## In4N2AsSb (P-4m2), +1% uniaxial strain along [100]
GGA-PBEsol results
DOS near EF (about ±0.2 eV): 0.259 states/eV per atom
E_strained − E_unstrained: 0.465 meV per atom
uniaxial stress σ (positive in tension): 0.738 GPa

## Ag2Al2S3Te (No. 5), +1.6% strain applied along the [001] axis
HSE results
V/N: 23.5 Å^3/atom

## Sb2SeS2, sheet, +3% in-plane biaxial strain
HSE06@PBE results
electron affinity: 4.25 eV

## Au4AgSn (No. 12)
PET-MAD-S 1.6 (machine-learned potential) results
formation energy per atom: -0.01 eV per atom